formula; space group; system; functional; remark; E_surf [J/m^2]
Zr4RuAlC2 (11-20) surface; #187; film 8.1 angstroms in thickness; r2SCAN meta-GGA; -; 2.0
Y3CuO; Cmcm; (100) surface, 3.6 Å film; BEEF-vdW; doubtful: it includes the strain energy of another functional's geometry; 1.0
Ga3AlAs2Sb2 (010) surface; #8; film 4.2 angstroms in thickness; r2SCAN meta-GGA; -; 0.5
MnP-type RhGe (001) surface; -; film 9.7 angstroms in thickness; PET-OMAD-S (machine-learned potential); -; 1.7
NiAs-type AlP; P63/mmc; (11-20) surface, 8.9 Å film; HSE06 hybrid DFT; doubtful: it includes the strain energy of another functional's geometry; 1.0
Y3AsS2 (100) surface; #71; film 3.9 angstroms in thickness; r²SCAN+rVV10; -; 1.4
Pt3CuAl2 (110) surface; #123; film 6.0 angstroms in thickness; r2SCAN meta-GGA; -; 1.7
Cu2SnS3; Cmc21; (100) surface, 5.7 Å film; DFT (PBEsol); -; 0.3